* amorphous SiO2 with 4.1 OH per nm², HfI4 adsorbed on a full inhibitor layer of acetic acid (bound by AcOH + OH* → C2H3O2* + H2O; 3.4 per nm²), less one molecule per cell,, 1.45 nm² cell: ωB97M-V//r2SCAN+rVV10 (remark: not checked against measurements; one patch of a glass that a learned potential made; the slab has a lower form) ΔE_ads for the molecularly adsorbed state (negative = stable) -1.58 eV
* unsupported (101) slab of rutile TiO2 (space group P42/mnm) containing 6 cation layers, bare slab, in-plane cell relaxed, areas from the unrelaxed cell: HSE06 on r2SCAN+rVV10 geometries (remark: not checked against measurements; the k-mesh can miss a band edge) bulk-referenced electron affinity (average of the two surfaces) 4.22 eV
* O vacancy–N complex near the amorphous Al2O3/bixbyite In2O3(001) interface, in the bixbyite In2O3 region, d = 7.3 Å from interface 1: HSE06 (remark: one site in one model; not checked against measurements) binding energy E_b referenced to an isolated N atom, positive for a bound state, with the defect charge unchanged at +2 1.61 eV, binding energy E_b referenced to an isolated N atom, positive for a bound state, with the defect charge unchanged at +1 2.55 eV, binding energy E_b referenced to an isolated N atom, positive for a bound state, with the defect charge unchanged at 0 3.82 eV, energy cost of removing the bound N as a free atom with E_F at mid-gap of bixbyite-phase In2O3 1.61 eV, binding energy with respect to free atomic nitrogen for a Fermi level at the conduction-band edge of bixbyite-type In2O3 (positive means favourable) 4.36 eV
* gas-phase dissociative ionization e⁻ + ZrCpF → ZrCp⁺ + F + 2 e⁻: PBE0-D3(BJ)//ωB97X-D3(BJ) (remark: not checked against measurements) minimum energy thermochemically required for the reaction at 0 K 12.18 eV